## amorphous InGaZnO4 of low density (5.24 g/cm³)
DFT-r2SCAN results
remark: a learned potential made the glass
share of linked metal-oxygen polyhedra that share a corner: 82 %
share of linked metal-oxygen polyhedra that share an edge: 18 %
share of linked metal-oxygen polyhedra that share a face: 0 %